DFT results

1. orthorhombic HfSnO4 (hafnium tin oxide) (Cmmm), interstitial Sn, at the allowed chemical potentials that minimize its formation energy: r2SCAN with HSE06 band edges (remark: further charges may be stable) formation energy E_f of the defect with charge +2 for a Fermi level at the top of the valence band -0.40 eV
2. KVS2 (C2/c): r2SCAN+rVV10 shifted to the HSE06 gap linear absorption coefficient (direct transitions, 589 nm) 23 per μm
3. cubic Sr2GaRuO6 (strontium gallium ruthenium oxide) (Fm-3m): r2SCAN + SOC orbital magnetic moment of ruthenium with spins along c -0.021 μB, mL(Ru) with spins along the a direction -0.019 μB
4. tetragonal RaCo2N2 (radium cobalt nitride) (I4/mcm): r2SCAN + SOC magnetic anisotropy constant K 0.18 MJ/m³, MCA energy 0.048 meV per magnetic atom
5. orthorhombic PuOsB4 (plutonium osmium boride) (Pbam), 189Os Mössbauer spectrum: r2SCAN δ(Os) relative to the ¹⁸⁹Ir source -0.04 mm/s, eQV_zz(Os) -4.87 mm/s, electric field gradient (EFG) Vzz at osmium nuclei -6.84 ×10²¹ V/m², η of the EFG at Os 0.90
6. calcium ferrite-type MgAl2O4 (Pnma), interstitial Mg: HSE06 (remark: further charges may be stable) (2+/+) double donor level above the valence band 5.34 eV, (2+/+) double donor level below the conduction band 1.79 eV, (+/0) donor level above the valence band 5.85 eV, (+/0) donor level below the conduction band 1.28 eV
7. alpha-GeTe (R3m), Gd on the Ge site, at the allowed chemical potentials that minimize its formation energy: r2SCAN+rVV10 with HSE06 band edges formation energy E_f of the defect with charge +1 for a Fermi level at the top of the valence band 0.87 eV, formation energy E_f of the defect with charge 0 for a Fermi level at the top of the valence band 1.60 eV, formation energy E_f of the defect with charge -1 for a Fermi level at the top of the valence band 2.74 eV
8. monoclinic Ba3Sr2Au2 intermetallic (C2/m): r2SCAN absolute value of eQV_zz/h at the gold nucleus 75.0 MHz, highest ν_NQR(Au) 40.1 MHz
9. C10H14MnN8O2 (P-1): r2SCAN+rVV10 shifted to the HSE06 gap threshold energy for direct absorption of 10 per micrometer 6.47 eV
10. rhombohedral CuRu3O12 (copper ruthenium oxide) (R3c): r2SCAN average on-site plus induced spin moment μs per Cu 0.16 μB, average on-site plus induced spin moment μs per Ru 0.34 μB
11. orthorhombic Sr7GeN6 (Pbcn), S on the N site, 8d (0.17, 0.09, 1.0), μi fixed by the compound's decomposition products: r2SCAN with HSE06 band edges (remark: further charges may be stable) formation energy (EF = Eg/2) 0.51 eV
12. rhombohedral Cu6AuZn12 intermetallic (R-3): r2SCAN electric field gradient (EFG) Vzz at gold nuclei 2.12 ×10²¹ V/m², η of the EFG at Au 0.00
13. rhombohedral Cs2Cu3IrF12 (cesium copper iridium fluoride) (R-3m): r2SCAN Ir-projected spin moment magnitude from a calculation with spin-orbit coupling 0.02 μB, total spin moment (SOC included) 0.23 μB per formula unit
14. monoclinic Na3Co2PdO6 (sodium cobalt palladium oxide) (C2): r2SCAN+U convex hull distance ΔE_hull 23 meV per atom, volumetric mass density 5.23 g/cm3
15. La2Ir4CuP3 (P-4m2): r2SCAN η of the EFG at La 0.22
16. Fe72B19Ta9 glass: r2SCAN (remark: a learned potential made the glass; the density missed its lab check) Young's modulus (Y) 155.213 GPa, mean coordination by solid-angle shells 12.160, mean bond length by solid-angle shells 2.512 Å